Calculated properties

Q: What does r2SCAN meta-GGA give for Cu2MgO4 (space group I41/a, #88)?
A: The volume per atom is 10 A^3/atom.

Q: What does r2SCAN meta-GGA give for YAlTeO6 (space group P-31c, #163)?
A: The elongation of the equilibrium crystal habit is 1.01, the equilibrium crystal shape (ECS) flatness is 1, the fractional area of the dominant set of symmetry-equivalent faces on the Wulff polyhedron is 63 %, the Wulff-averaged surface energy is 1.38 J m-2, the energy of formation of a 5 nm nanocrystal is -2.490 eV/atom and the equilibrium crystal shape (ECS) sphericity Ψ is 0.937.

Q: What does r²SCAN+rVV10 give for Ba2W3O10 (space group C2/m, #12)?
A: The total magnetic moment per atom is 0.0 Bohr magnetons per atom.

Task: estimate the r2SCAN meta-GGA result for V3W (space group Cmmm).
Answer: shear modulus μ 58 GPa and E-modulus 159 GPa

Task: estimate the r2SCAN meta-GGA result for Th7Co3 (space group P63mc).
Answer: shear modulus μ 23 GPa and E-modulus 62 GPa

Q: What does r²SCAN+rVV10 give for PbBi2Po2S2 (space group R-3m, #166)?
A: The total magnetic moment per atom is 0.0 Bohr magnetons per atom.

Q: What does HSE06, as a correction to r²SCAN+rVV10 give for the (0001) surface of Cs2SnAs2Se6 (space group P-3, #147)?
A: The HSE06 ionization potential is 4.02 eV and the HSE06 electron affinity is 3.04 eV.

Q: What does r²SCAN+rVV10 give for MgGe2O5 (space group P-1, #2)?
A: The density is 5.16 g/cc, the energy relative to competing phases is 34 meV per atom and the E_coh is 5.21 eV/atom.

Task: estimate the GGA-PBEsol result for MnPd72Si23 (space group P1, #1) (remark: the magnetic order is undecided).
Answer: maximum on-site magnetic moment 3.72 Bohr magnetons, magnetization 0.04 T and magnitude of the spin polarization at the Fermi level 7 %

Q: What does r2SCAN meta-GGA give for Dy5SiS5 (space group C2/m, #12)?
A: The density is 6.37 g/cc, the energy relative to competing phases is 0 meV per atom and the D(EF) is 0.18 per eV per atom.

Q: What does r2SCAN meta-GGA give for the (111) surface of NaLa(CO3)2 (space group Pmc21, #26)?
A: The surface energy γ is 0.8 J m-2.

Task: estimate the HSE06 hybrid DFT result for CaZrO3 (space group R-3, #148).
Answer: computed energy gap 6.6 eV

Q: What does r2SCAN meta-GGA give for β-Co2SiO4?
A: The computed energy gap is 0.8 eV.

Q: What does r²SCAN, for its lowest face give for Ca2Fe2O7 (space group Fd-3m, #227)?
A: The surface energy is 0.91 J m-2 and the WF is 5.91 eV.

Task: estimate the r2SCAN meta-GGA result for Ba3Sc4O9 (space group R-3, #148).
Answer: STH binding energy 0.49 eV, self-trapped hole level depth 1.84 eV and O-centered hole polaron level depth 1.84 eV

Task: estimate the r2SCAN meta-GGA result for ScNiB4 (space group Pbam, #55).
Answer: total magnetic moment per atom 0.0 Bohr magnetons per atom

Q: What does r2SCAN meta-GGA give for the (111) surface of Fe2Al3Si (space group Fd-3m)?
A: The surface energy γ is 1.6 J m-2.

Q: What does r2SCAN meta-GGA give for the neutral nitrogen vacancy (V_N) in Y3Mg3N (space group Fd-3m, #227) (N-rich limit)?
A: The defect formation enthalpy ΔHf is 3.2 eV.

Q: What does r2SCAN meta-GGA give for Zr4MoNi (space group F-43m, #216)?
A: The computed energy gap is 0.0 eV.

Q: What does r²SCAN+rVV10 give for BaZnGe (space group P63/mmc, #194)?
A: The formation energy per atom is -0.6 eV/atom.

Task: estimate the r2SCAN meta-GGA result for La3GdO6 (space group Ia-3, #206).
Answer: bulk modulus K 122 GPa

Q: What does r²SCAN+rVV10 give for Sr2Cu2ZrSe5 (space group C2/m, #12)?
A: The formation energy per atom is -1.5 eV/atom.

Q: What does DD-RSH-CAM with spin-orbit coupling give for Sr5Mo2N7 (space group P-1, #2)?
A: The computed DD-RSH-CAM minimum direct gap minus fundamental gap is 0.04 eV.

Task: estimate the r2SCAN meta-GGA result for the (010) surface of BaRh3Si2 (space group Imma, #74).
Answer: work function 2.4 eV